DFT results

Within SevenNet-l3i5 (machine-learned potential), CrV₂MoN₄ (P3m1) (P3m1 order with 4% unlike pairs) is found to have an elastic constant C44 of 97.48 GPa, a highest zone-centre vibration of the computed cell of 743.8 cm⁻¹, an energy relative to the P3m1 order with 9% unlike pairs of -20.79 meV/atom, a Poisson's ratio (Hill average) of 0.310, a longitudinal speed of sound in a polycrystal of 8.162 km/s and a transverse speed of sound in a polycrystal of 4.286 km/s.
Within DFT-PBEsol, Ca₃Hg₃As₂Sb (P-62m) (remark: doubtful: the cell is unstable against strain in DFT) is found to have an elastic constant C44 of 3.13 GPa, a Poisson's ratio (Hill average) of 0.443, a longitudinal speed of sound in a polycrystal of 2.834 km/s, a transverse speed of sound in a polycrystal of 0.906 km/s and an elastic Debye temperature of 105.4 K.
Within DFT-HSE06, MnAl₂B₂ (P4/mbm) (remark: doubtful) is found to have an elastic constant C44 of 64.42 GPa, a Poisson's ratio (Hill average) of 0.226, a longitudinal speed of sound in a polycrystal of 8.361 km/s, a transverse speed of sound in a polycrystal of 4.973 km/s and an elastic Debye temperature of 752.3 K.
Within PET-OMat-S (machine-learned potential), Ti₅WCo₄ (P4/mmm) is found to have an elastic constant C44 of 60.83 GPa, a Poisson's ratio (Hill average) of 0.348, a longitudinal speed of sound in a polycrystal of 5.391 km/s, a transverse speed of sound in a polycrystal of 2.606 km/s and an elastic Debye temperature of 363.4 K.
Nb₇Ge (I4/mmm) was studied in PET-OMat-S (machine-learned potential), where its elastic constant C44 equals 28.57 GPa, its Poisson's ratio (Hill average) equals 0.408, its longitudinal speed of sound in a polycrystal equals 4.865 km/s, its transverse speed of sound in a polycrystal equals 1.920 km/s and its elastic Debye temperature equals 247.1 K.
Within PET-OMat-S (machine-learned potential), Co₂Cu₅ (R-3m) is found to have an elastic constant C44 of 48.06 GPa, a Poisson's ratio (Hill average) of 0.331, a longitudinal speed of sound in a polycrystal of 5.123 km/s, a transverse speed of sound in a polycrystal of 2.576 km/s and an elastic Debye temperature of 380.9 K.
Within SevenNet-l3i5 (machine-learned potential), Gd₃O (P6₃22) is found to have an elastic constant C44 of 13.69 GPa, a Poisson's ratio (Hill average) of 0.404, a longitudinal speed of sound in a polycrystal of 3.466 km/s, a transverse speed of sound in a polycrystal of 1.389 km/s and an elastic Debye temperature of 166.2 K.
Within SevenNet-0 (machine-learned potential), K₂AlF₆ (P-3m1) is found to have an elastic constant C44 of 8.29 GPa, a Poisson's ratio (Hill average) of 0.328, a longitudinal speed of sound in a polycrystal of 4.297 km/s, a transverse speed of sound in a polycrystal of 2.174 km/s and an elastic Debye temperature of 295.5 K.
Within SevenNet-0 (machine-learned potential), Ac2HfN2Se2 (I4/mmm) is found to have an elastic constant C44 of 30.41 GPa, a Poisson's ratio (Hill average) of 0.299, a longitudinal speed of sound in a polycrystal of 4.261 km/s, a transverse speed of sound in a polycrystal of 2.282 km/s and an elastic Debye temperature of 274.0 K.
Au₃AgIn₅ (I-4m2) was studied in PET-OMat-S (machine-learned potential), where its elastic constant C44 equals 11.76 GPa, its Poisson's ratio (Hill average) equals 0.385, its longitudinal speed of sound in a polycrystal equals 2.708 km/s, its transverse speed of sound in a polycrystal equals 1.173 km/s and its elastic Debye temperature equals 136.6 K.
Within PET-OMat-S (machine-learned potential), La₆Pt₂Au (P-31m) is found to have an elastic constant C44 of 11.35 GPa, a Poisson's ratio (Hill average) of 0.403, a longitudinal speed of sound in a polycrystal of 2.589 km/s, a transverse speed of sound in a polycrystal of 1.045 km/s and an elastic Debye temperature of 107.1 K.
V₂Cr₄C₃N₃ (P3m1) was studied in PET-OMat-S (machine-learned potential), where its elastic constant C44 equals 234.4 GPa, its Poisson's ratio (Hill average) equals 0.208, its longitudinal speed of sound in a polycrystal equals 10.37 km/s, its transverse speed of sound in a polycrystal equals 6.294 km/s and its elastic Debye temperature equals 1021 K.